First-principles data

Crystal; Symmetry; Theory; Calculated excess of the least direct gap over the band gap by G0W0 with spin-orbit coupling [eV]
CsLaS₂; R3̄m; G0W0 from r²SCAN (with r²SCAN's spin-orbit coupling added); 0.27